- baddeleyite (ZrO2), -1.2% uniaxial strain along [010]: PET-OMat-S (machine-learned potential) E_strain 1.033 meV atom⁻¹, uniaxial stress (+ tensile, − compressive) -2.338 GPa
- delafossite InCuO2 (R-3m): PBEsol isotropic average of the lattice thermal conductivity tensor at 300 K 27.75 W m⁻¹ K⁻¹, phonon thermal conductivity perpendicular to the c-axis at 300 K 24.27 W m⁻¹ K⁻¹, lattice contribution to the c-axis thermal conductivity at 300 K 34.70 W m⁻¹ K⁻¹, Tr(κL)/3 at 300 K with zero isotopic mass variance 28.41 W m⁻¹ K⁻¹
- CsSbTe2 (R3m): AK13 theoretical VBM–CBM gap 1.27 eV
- Ca2AgGa (Fm-3m): OFR2 theoretical VBM–CBM gap 0.00 eV
- LiSr2NSe (P4/mmm): PBEsol (remark: without LO-TO splitting) highest phonon wavenumber at q = 0 (without LO–TO splitting) 532 cm⁻¹
- Cd2Hg4Se5S (Cm): AM05 ΔE_mix vs. Cmc21 CdHg2S3 and Cmc21 CdHg2Se3 -0.127 meV atom⁻¹
- Nb5Fe (Cmmm): MACE-MPA-0 (machine-learned potential) formation energy from the elements 0.00 eV atom⁻¹
- Y4Ru3Pd (P4/mmm): HISS theoretical VBM–CBM gap 0.00 eV